[DFT (PBEsol)] alpha-cristobalite SiO2 (101) surface carrying 4.9 × 10¹⁴ single silanols/cm², band of the antisymmetric C-H stretch of CH3 bonded to Al (8 modes per cell) at the reacting site after the step O-SiMe3* + Al2Me6 → O-Al2Me5* + SiMe4 (earlier: SiMe3(NMe2) binds at O-H and loses NMe2 as HNMe2), cell area 1.6 nm² (remark: such values missed their lab check in r2SCAN+rVV10; the product may have lower forms): harmonic vibrational frequency (intensity-weighted average) = 3015 1/cm